Computed values

quartz (silica) in P3221, trigonal, Pt on the Si site (PtSi), charge 0, spin 1, about C2 symmetry, nucleus: O with 2 Si at 1.61 to 1.62 Å, 4.22 Å from the atom with the most spin, mean of 2 alike by HSE06 => smallest-magnitude principal value of the ¹⁷O hyperfine tensor 1.08 MHz, intermediate-magnitude principal value of the ¹⁷O hyperfine tensor 1.18 MHz, principal component of A(¹⁷O) with the largest absolute value -3.49 MHz, core-polarisation term of the isotropic ¹⁷O HFCC 1.21 MHz
amorphous form of InGaZnO4, O atom (bonded to 2 Ga and 1 Zn; 3.15 Å from the defect) at interstitial H (charge +1; as a hydroxyl; nearest metals Ga at 2.3 Å, Ga at 2.4 Å, Zn at 2.6 Å, Zn at 2.6 Å and Ga at 2.9 Å) by LAK on r2SCAN geometries (remark: such values missed their lab check; a learned potential made the glass) => nuclear quadrupole coupling constant C_Q of ¹⁷O -5.41 MHz
a Si dangling bond (backed by two Si and one O) near the interface of Al2O3 on Si(001), 0.6 Å into the Si from interface 1, the upper (001) face of Si against Al2O3, total charge 0, reaction: Si-H + HF → Si-F + H2 by HSE06 (remark: one path at one site in one model; not checked against measurements) => E_rel of the initial state (ref. charge-neutral passivated site alone and free HF) -0.36 eV, transition-state energy E_TS referenced to the isolated neutral passivated dangling bond and HF(g) 1.34 eV, relative energy of the final state (zero = neutral passivated site alone + HF gas) -0.10 eV, ΔE(∞), reactants and products each at infinite separation -0.92 eV
cubic silver (Ag) in Fm-3m, cubic, slip by 1/6[11-2] on (111), ε_zz = +3% (z ∥ plane normal), enthalpy at the corresponding fixed σ_zz by r²SCAN (remark: not checked against measurements) => unstable stacking-fault energy, relaxed only along the normal 74.9 mJ/m², position of the unstable stacking fault as a fraction of the slip vector (normal relaxation only) 0.52, peak restoring shear stress from the GSFE curve, normal-only relaxation 1.35 GPa, GSFE at full slip (normal relaxation only) 13.1 mJ/m²
amorphous HfO2, one H2 molecule, at one cell's bottleneck, in a ring of 4 Hf and 4 O atoms, centred 1.8 Å from the nearest atom of the undisturbed glass, closest contact H to O 1.74 Å by rev-vdW-DF2 on r2SCAN+rVV10 geometries (remark: not checked against measurements; a learned potential made the glass; for the intact gas, which may also react with the glass) => overall permeation barrier along the optimal minimum-energy path (MEP) through the glass, referenced to the isolated gas species 1.68 eV, activation energy for diffusion, from the most stable site to the top of the easiest path through the glass 1.65 eV
reaction chain-C6* → CCCCC* + C* on Al/Sc-terminated Al3Sc(111), chain-C6: a chain of bare carbon atoms by r2SCAN+rVV10//rev-vdW-DF2 (remark: not checked against measurements; an adsorbed atom has sunk below the surface) => reaction energy relative to isolated adsorbed species, without coadsorbate interactions -0.43 eV
Si(001)-(2×1):H surface with SB steps of the rebonded type, bare only at the reaction site, reaction Sb(CH3)3(g) → Sb(CH3)2* + CH3* (dissociative adsorption) at two neighbouring rebonded atoms at a step's foot (bare Si and bare Si), surface cell area 4.73 nm² by rev-vdW-DF2//r2SCAN+rVV10 (remark: r2SCAN+rVV10 missed its lab check on barriers) => activation energy with respect to the adsorbed reactant 1.22 eV, transition-state energy relative to the separated reactants -0.28 eV, ΔE‡_rev 2.77 eV
Al in place of one Ti atom 1.3 Å below the Al-terminated γ-TiAl(110) surface, Miller indices refer to the four-atom cell by r2SCAN+rVV10 on rescaled rev-vdW-DF2 geometries (remark: the same calculation in rev-vdW-DF2 missed its lab check on pure metals; the slab may have a lower magnetic state) => substitution energy of Al for Ti relative to bulk Al and bulk Ti -0.03 eV, impurity segregation energy, E(this site) − E(same site type 4.2 Å deep) -0.15 eV
decomposition of surface-bound SiH2F to SiH2* and F* on Ru/Si-terminated CsCl-type RuSi (110) by RPBE//rev-vdW-DF2 => transition-state energy relative to the adsorbed reactant 0.96 eV
a-In-Ga-Zn-O (In:Ga:Zn = 2:2:1) containing an H_i defect, simulation cell of 168 atoms, sample ID 3, Fermi level at the conduction band bottom, energies vs. ½H2 by HSE06 (relaxed in HSE06) (remark: a learned potential made the glass; not checked against measurements; includes a lasting rearrangement of the glass) => ΔE_f of OH adjacent to two trapped electrons at its lowest-energy site (q = -1) -0.21 eV
the second intermediate in the aqueous cleavage of the Si-Sn bond of SiH3-SnH3 (a cluster model of SiGeSn) by F⁻, 3 further explicit waters, etchant at 1 mol/L, associative path; at this point: with the bond broken and a new group on the center by ωB97M-V/SMD//B3LYP-D4 => Wiberg bond order between the central Si and the leaving Sn 0.11, IAO charge on the central Si atom 0.94 e, IAO charge q(Sn) of the leaving atom 0.04 e, Wiberg bond index (WBI) for the new Si-F bond 0.46
β-silicon nitride, Bi on the Si site (BiSi), total spin moment of 1 μB in the 0 charge state and 0 μB in the -1 charge state, with a metastable structure in the 0 charge state by r²SCAN (remark: it has rearranged away from the named sites; one charge is never the lowest (negative U); such values missed their lab check) => emission FWHM at 0 K for electron capture in charge state 0 0.64 eV
complex of IrF5 with SiCl3F produced in the gas-phase abstraction reaction between IrF6 and SiCl3, spin multiplicity 3 by ωB97X-D3(BJ) => Ir–F separation for the bond that undergoes scission in the reaction 3.87 Å, Mayer bond order of the Ir–F bond broken in the reaction 0.00, Si–F separation for the bond created by the reaction 1.56 Å, silicon-fluorine bond order from Mayer analysis for the bond that the reaction forms 1.25
aqueous conversion of [Ni(SO4)2(H2O)4]²⁻ (octahedral, triplet, ligand bound by 2 sulfuryl O) to [Ni(SO4)2(H2O)3]²⁻ (octahedral, triplet, ligand bound by 3 sulfuryl O), balanced by liquid water; ligand, in any protonation state: sulfate by ωB97M-V/SMD//B3LYP-D4 with no outer waters (remark: not checked against measurements) => ΔG°(25 °C) 7.6 kJ mol⁻¹
N-for-O substitution in amorphous In-Ga oxide with 3 In to every 1 Ga, in place of an O atom that was bonded to Ga at 1.93 and 1.93 Å and In at 2.13 Å, Fermi level at the bottom of the conduction band, with 1/2 N2 and 1/2 O2 as references by HSE06 (remark: a learned potential made the glass; not checked against measurements, and a related check on crystals missed; one site in one model) => formation energy of the defect in the +1 charge state 4.59 eV, formation energy of the defect in the -1 charge state 3.87 eV
monoclinic ZrO2 in P21/c, In on Zr's site, net spin 1 μB at charge 0 and 0 μB at charge -1 by HSE06 (remark: the same atoms are lower as another defect) => ΔQ (0/-1) 2.69 amu^½ Å, ΔR_max between charge states 0 and -1 0.24 Å
gas-phase dissociation TeH(SiMe3)⁻ → TeH⁻ + SiMe3 by ωB97M-V//ωB97X-D3(BJ) (remark: not checked against measurements; the ion is at best metastable) => ΔE of dissociation at 0 K 0.70 eV
(0001) surface of ruthenium carrying 1.0 F per nm² on the terrace, etch step *RuO + *F → RuOF(g) (the Ru is an adatom, and takes F from the terrace), surface unit cell of 1.01 nm² by rev-vdW-DF2//r2SCAN+rVV10 (remark: not checked against measurements; a higher saddle may lie on the way; a structure isn't fully relaxed; the saddle may be that of another motion) => reverse activation energy from the adsorbed products 0.66 eV
bare Mo(110) slab, GaCl3 adsorbed on a full inhibitor layer of aniline (bound by aniline → C6H6N* + ½ H2; 2.6 per nm²), 1.54 nm² surface unit cell by optB88-vdW//r2SCAN+rVV10 (remark: not checked against measurements) => molecular adsorption energy (negative if bound) -1.46 eV
adsorbed HCl on a bare α-Al2O3 (0001) surface, coverage 0.73 per nm², reacted: split into Cl (on Al) and H (on O), 1 Cl-H bond opened by r2SCAN+rVV10 => shortest Cl-Al bond length between adsorbate and surface 2.12 Å, shortest H-O bond length between adsorbate and surface 0.97 Å
Ta2Si in I4/mcm, Cl on Si's site by PBEsol + defect scattering theory (remark: not checked against measurements; spin-orbit coupling would change it) => direction-averaged residual resistivity per atomic percent in the dilute limit 20.6 μΩ cm per at.%
otherwise H-covered Si(110), reaction F* + H* → HF(g) (recombinative desorption) at two bonded surface atoms (Si-F and Ge-H), 1.25 nm² cell by HSE06-D3(BJ)//r2SCAN+rVV10 with a CCSD(T) cluster correction (remark: r2SCAN+rVV10 missed its lab check on barriers) => activation energy E_a 3.01 eV, reverse activation energy relative to the adsorbed products 0.33 eV, overall barrier height including desorption, max(E_j − E_i) over all states i and later states j 3.01 eV
dissociation of adsorbed CH3N into CH3* and N* on Si-terminated t-MoSi2(112) (tetragonal) by optB88-vdW//rev-vdW-DF2 (remark: the same calculation in rev-vdW-DF2 missed its lab check) => transition-state energy relative to the adsorbed reactant 1.99 eV
the reaction SiHF3* → SiF3* + H* on Ir(211) by rev-vdW-DF2 (remark: not checked against measurements) => reaction energy relative to isolated adsorbed species, without coadsorbate interactions -1.83 eV
amorphous Ga-Zn-O with Ga:Zn = 5:1, Ga atom (with a share of the trapped electrons; neighbours O at 1.90, 1.98 and 1.98 Å; nearest metal Ga at 2.58 Å; 1.62 Å from the defect) at an O vacancy (charge 0; the missing O was bonded to 2 Ga and 1 Zn; nearest metals Ga at 1.6 Å, Ga at 1.8 Å, Zn at 2.5 Å, Ga at 3.0 Å and Ga at 3.3 Å) by HSE06 ΔSCF on r2SCAN geometries (remark: not checked against measurements; a learned potential made the glass) => Ga 2p core-level shift (CLS) from the mean Ga binding energy in the pristine film -0.22 eV
CuAu-I ordered GaInAs2, As interstitial (As_i), ordered phase of the alloy, minimum-energy defect configuration at each q by DD-r2SCAN (remark: not checked against measurements) => minimum eigenvalue of the elastic dipole tensor P(q = +1), electron chemical potential at the VBM (positive for a defect that expands the host) 6.5 eV, middle principal elastic dipole moment at charge +1, Fermi level at VBM (sign convention: positive expands the crystal) 11.1 eV, largest elastic dipole eigenvalue at charge +1, Fermi energy at the valence-band maximum (positive if the lattice expands) 21.1 eV
filled skutterudite Ru4LaSb12, r2SCAN-relaxed structure by PBEsol => ρ₀λ figure of merit in the constant-mean-free-path approximation 37.3 ×10⁻¹⁶ Ω m²
free-standing (101) slab of tetragonal (P42/nmc) HfO2 with 6 cation layers, indexed on a 3.6 × 3.6 × 5.2 Å cell, bare, doped with 1 Ce for Hf per 45 Å² cell, dopants in the middle layers by one-shot HSE06 on r2SCAN+rVV10 orbitals and geometries (remark: not checked against measurements) => solution energy (taking up fluorite CeO2 and giving off monoclinic HfO2) 0.310 eV per Ce
gaseous V(NMe2)2, name: bis(dimethylamido)vanadium by r2SCAN-D4//ωB97X-D3(BJ) (remark: not checked against measurements) => VIE 6.32 eV, adiabatic ionization potential 5.80 eV, E(neutral) − E(anion) with both at the neutral equilibrium geometry 0.03 eV
amorphous SiO_x network with stoichiometry x = 1.5 (represented by Si44O66), one H2 molecule, one amorphous cell, at its Si8O6 ring bottleneck, nearest atom 2.05 Å from the center in the gas-free matrix, minimum penetrant–matrix distance H–O 2.05 Å by r2SCAN on r2SCAN+rVV10 geometries (remark: not checked against measurements; the glass is a bond-switching model) => overall permeation barrier along the optimal minimum-energy path (MEP) through the glass, referenced to the isolated gas species 0.58 eV, activation energy for diffusion, from the most stable site to the top of the easiest path through the glass 0.62 eV
amorphous In-Zn-O with In:Zn = 1:5, Zn atom (bonded to 4 O; 2.71 Å from the defect) at interstitial H (charge -1; as a hydroxyl; nearest metals Zn at 2.3 Å, Zn at 2.3 Å, Zn at 2.6 Å, Zn at 2.7 Å and Zn at 2.9 Å) by r²SCAN (remark: such values missed their lab check; a learned potential made the glass; it may ionize in a larger cell; metals trap two of the electrons, and in HSE06 such forms are almost never as stable as charge +1) => zinc-67 quadrupolar coupling C_Q -17.6 MHz, asymmetry parameter of the nuclear quadrupole interaction 0.84
C15 Zn2Hf in Fd-3m, cubic by RPBE//rev-vdW-DF2 (remark: not checked against measurements) => formation enthalpy at 298 K including harmonic vibrational contributions -0.198 eV/atom